Computed values

transition-state theory on r²SCAN+rVV10 (no better than guessing on published processes) run on bare W(110) versus amorphous Si3N4 with 4.3 NH2 and 4.3 NH per nm², initial uptake of AlCl3 after the inhibitor aniline (100 Pa; a full layer wherever it stays), precursor supplied at 10 Pa (remark: this method missed its lab check on sticking probabilities; first steps on ideal surfaces, not a film's selectivity; one patch of a glass that a learned potential made; the slab has a lower form; this approach missed its lab check on selectivity; uptake on Si3N4 may be too high; uptake on W(110) may be too high) finished: log10 uptake rate on W(110) minus log10 uptake rate on Si3N4 at 150 °C = 0.0, log10 uptake rate on W(110) minus log10 uptake rate on Si3N4 at 250 °C = 0.0, log10 uptake rate on W(110) minus log10 uptake rate on Si3N4 at 350 °C = 0.0